Computed values

Formula, Case, Method, Remark, Isotropic ⁶⁹Ga hyperfine coupling a [MHz], Axial ⁶⁹Ga hyperfine coupling b (A∥ = a + 2b) [MHz]
GaN (gallium nitride), "complex of Li incorporated on the Ga sublattice and Fe incorporated on the Ga sublattice, charge -1, spin 3, about Cs symmetry, nucleus: Ga with 4 N at 1.94 to 1.95 Å, 3.21 Å from the atom with the most spin, mean of 2 alike", hybrid DFT (HSE06), a state with opposed spins is lower; not HSE06's ground state; the isotropic part lacks core polarization, 5.45, 0.69